Simulation summary

Crystal & Case & Method & Remark & Core-level Ru 3d5/2 binding-energy shift (relative to the substrate's own line) [eV] \\
\hline
bare (110) face of RuAl & surface Ru atom (bonded to 6 Al and 4 Ru, and to O and C of the adsorbate; 0.1 Å above the adsorbate-free surface's top heavy atom; one of 2 alike) beside intact adsorbed CoCp(CO)2, surface coverage 1.00 nm⁻² & RPBE ΔSCF on r2SCAN+rVV10 geometries & its lab check passed, but had no case like this & 0.19 \\